Calculated properties

* Ba1 Cu2 O14 Si4 Sr3 (Cm): DFT-PBEsol (remark: doubtful: the gap is so narrow that the bands may be inverted) hole effective mass (harmonic mean over directions) 1.912 m_0
* Al4 Ni3 Ru1 (110) surface (P4/mmm), 4.2 Å film: N12 (remark: doubtful: it includes the strain energy of another functional's geometry) γ_surf 2.14 J/m2
* Ca4 Cd3 Ge4 Hg1 (I-42m): SG4 calculated bandgap 0.00 eV
* Ge (P42/mnm), (101) surface, 9.7 Å film, hydrogen-capped: rev-vdW-DF2 (remark: doubtful: it includes the strain energy of another functional's geometry) γ (relative to bulk and molecular H2) 0.426 J/m2
* F6 Ni1 Sn2 (P-3): TASK highest spin magnetic moment among all atomic sites 1.776 Bohr magnetons
* Al1 N2 W1 (P3m1): DFT-r2SCAN cell length a 3.017 angstrom, c 11.28 angstrom
* Co2 Fe3 Ni1 (110) surface (P4mm), 6.9 Å film: DFT-PBEsol mean nearest-neighbour (NN) spacing 2.412 angstrom, geometric slab thickness excluding atomic radii 5.321 angstrom, minimum nearest-neighbour distance 2.346 angstrom
* C6 Nb1 Ta4 V1 (P3m1): r2SCAN-L N(E) within ~0.4 eV of EF 0.369 states/eV per atom
* Ca4 Ga2 In2 N1 P3 (I4mm): DFT-HSE06 (remark: doubtful) N(E) within ~0.4 eV of EF 0.177 states/eV per atom
* Se2 Te1 (R-3m), sheet, 5 layers: HSE06+D3 calculated lowest direct band-gap energy E_dir 0.824 eV
* Tl3AsSe2S (Cm): DFT (LDA) (remark: doubtful: it includes the strain energy of another functional's geometry) alloy formation enthalpy from the R3m parent compounds Tl3AsSe3 and Tl3AsS3 2.625 meV atom⁻¹
* WFeCo2 (P4/mmm), Zn substituting for Fe, 1 in 8: DFT-r2SCAN substitution energy E_sub 0.18 eV
* La2 O6 V1 Zn1 (R-3), neutral vanadium on the La site, 30-atom cell: AM05 total spin moment ms of the cell 5 Bohr magnetons, highest spin magnetic moment among all atomic sites 1.934 Bohr magnetons
* B2 C1 Rh2 Y1 (100) surface (I4/mmm), 3.7 Å film: DFT-HSE06 N(E) within ~0.2 eV of EF 0.270 states/eV per atom
* As1 Ga3 N1 P1 (P3m1), neutral Vac(Ga) defect (site 4 of 6), 36-atom cell: DFT-PBEsol (remark: doubtful) total spin moment ms of the cell 0.998 Bohr magnetons
* NbTi2C3 (P-3m1), neutral C vacancy (next to 3 Nb and 3 Ti), 24-atom cell: DFT-r2SCAN average outward movement of the atoms coordinating the defect site 0.074 angstrom, maximum displacement of a host atom from its unrelaxed position 0.083 angstrom
* K2AuSb (Cmcm), neutral Sb vacancy, 32-atom cell, from the pure elements: DFT-r2SCAN (remark: doubtful) E_f 2.93 eV
* Fe4 Ti3 Zr1 (P4/mmm), neutral Zr(Fe) defect, 32-atom cell: DFT-r2SCAN maximum displacement of a host atom from its unrelaxed position 0.110 angstrom
* Sb1 Sc1 Sr1 (100) surface (P4/nmm), 4.5 Å film: DFT-HSE06 calculated lowest direct band-gap energy E_dir 0.334 eV
* Mo2 S8 V1 Zr1 (Pmm2): MS-B86bl N(E) within ~0.4 eV of EF 0.498 states/eV per atom
* CsAgTeS3 (P21/c), Mg substituting for Ag, 1 in 4: DFT-r2SCAN (remark: doubtful) substitution energy E_sub -1.73 eV
* Pt2Pd3 (I4/mmm), neutral Pd vacancy (next to 8 Pd and 4 Pt), 25-atom cell: PBEsol+DMFT long-time d-shell moment in the paramagnet (maximum over sites) 0.099 Bohr magnetons, largest instantaneous d-electron local moment 0.775 Bohr magnetons
* HfZr2TiSi8 (Amm2), neutral Zr vacancy, 36-atom cell: r2SCAN+SOC N(E) within ~0.4 eV of EF 0.228 states/eV per atom
* Fe2 Rh1 Ti1 (110) surface (F-43m), 8.3 Å film: SCAN+rVV10 (remark: doubtful) work function 4.64 eV